Calculated properties

formula	system	method	remark	wave number (harmonic) [1/cm]
amorphous SiO2 with a surface OH density of 4.1 nm⁻²	band of the scissor of CH2 bonded to C and N (mixed with the antisymmetric deformation of CH3 bonded to C; the higher in wavenumber of 2 such; one mode per cell) at the reacting site before the step O-H* + (O)2Hf(NEtMe)2* → (O)3Hf(NEtMe)* + HNEtMe (earlier: Hf(NEtMe)4 binds at O-H and loses NEtMe as HNEtMe, then the grafted group loses NEtMe as HNEtMe to another O-H), cell area 1.5 nm²	rev-vdW-DF2	such values missed their lab check in r2SCAN+rVV10; one small patch, and a learned potential made the glass	1461